DFT results

Crystal  Symmetry  Method  Remark  Result  expt.
B5 Be2 Ta1  #115  r2SCAN  -  net magnetization 0.0 μB per atom  -
Br3 N1 Se2  #11  r2SCAN+D4  -  D$_{calc}$ 4.04 g/cc; energy relative to competing phases 261 meV atom⁻¹  -
Ge1 O2  #1  PBE  -  net magnetization 0.0 μB per atom  -
Gd2 Mg1 Si2  #127  PBE  -  B$_0$ 73 GPa  -
KCoCl4  F222  r2SCAN+U  -  maximum local moment m$_{max}$ 2.86 Bohr magnetons; μ$_{0M}$ 0.00 T; min(E$_{non}$-FM) − E$_{FM}$ -9 meV per magnetic atom  -
O3 Sb2  #14  r2SCAN  -  theoretical E$_g$ 3.4 eV  O3 Sb2 (phase not stated): band gap = 4.2 eV
B1 Os1 Ta1  #62  PBE  -  atomic volume 13 Å³/atom  -
ilmenite MgIrO$_3$  -  r2SCAN  the magnetic order is undecided  maximum local moment m$_{max}$ 0.52 Bohr magnetons; μ$_{0M}$ 0.22 T; modulus of the electron spin polarization P(E$_F$) 100 %; min(E$_{non}$-FM) − E$_{FM}$ 1 meV per magnetic atom  -